{"compound": "isolated Mn adatom on Zn(0001)", "method": "r2SCAN+rVV10", "remark": "functionals disagree on its spin", "nearest Zn neighbor distance in the transition-state geometry of the most favorable hop [Å]": 2.64, "zTS − z_top(clean) for the lowest-barrier hop [Å]": 2.09, "Bader charge at the saddle point for the most favorable hop [e]": 0.39, "size of the adatom's Hirshfeld spin moment at the activated state of the easiest hop [Bohr magnetons]": 5.20}